Simulation summary

crystal	system	functional	remark	log10 of the rate constant of crossing the barrier in s⁻¹ (400 °C)	log10 of the rate constant of crossing the barrier in s⁻¹ (600 °C)	log10 of the rate constant of crossing the barrier in s⁻¹ (800 °C)	log10 of the rate constant of crossing the barrier in s⁻¹ (1000 °C)
otherwise chlorine-terminated Si(001) 2x1 surface	reaction H* + H* → H2(g) (recombinative desorption) at the two atoms of one dimer (Si-H and Si-H), surface supercell of 2.36 nm²	transition-state theory on RPBE//r2SCAN+rVV10	r2SCAN+rVV10 missed its lab check on barriers	-5.0	-0.8	1.9	3.7